crystal; space group; case; theory; remark; result
Pb4SnSe3Te2; R3m, rhombohedral; -; PBE; -; formation energy from the elements -0.5 eV atom⁻¹
Al3PAs2; I-4m2; (100) surface, 4.0 Å film; PBE; -; surface energy per unit area 0.6 J m-2
Sn3Si5C4Ge4; P3m1, trigonal; neutral vacant Sn site (next to 3 C), 48-atom simulation cell; optB88-vdW; -; density of states within about 0.4 eV of the Fermi energy 0.207 states/eV per atom
Cd3SSeTe; P3m1, trigonal; (11-20) surface, film thickness 6.6 Å; PBE; -; surface energy per unit area 0.2 J m-2
CsRbO2; Imm2, orthorhombic; (100) surface, film thickness 8.4 Å; PBEsol; -; surface energy per unit area 0.4 J m-2
Fe8CN; Fm-3m, cubic; Ni atom occupying a Fe lattice site (14-fold site), with 12.5% nickel; PBE; -; "cell length a 7.553 angstrom; average distance from the impurity site to the 2 nearest atoms 1.868 angstrom; relative change in volume per atom -0.916 %"
PAsO4; Pnma, orthorhombic; -; optB88-vdW; -; computed VBM–CBM gap 4.8 eV
L12 AuCu3; -; (111) surface, film thickness 10.9 Å; EAM (force field); -; surface energy per unit area 1.3 J m-2
TiZrNTe2; R3m, rhombohedral; 2D form, 1 layer thick; PBE+D3(BJ); doubtful; work function 4.3 eV
Zn2SeTe; P3m1; (11-20) surface, 4.2 Å film; r2SCAN; -; ionization potential 6.0 eV
CaZn3O4; Amm2, orthorhombic; N atom occupying an O lattice site (next to 2 Ca and 2 Zn), with 25% nitrogen; PBEsol; -; computed gap between the highest occupied and lowest unoccupied levels 0.000 eV
IrNiSi2; Pmn21; (100) surface, 3.5 Å film; r2SCAN; -; density of states within about 0.2 eV of the Fermi energy 0.680 states/eV per atom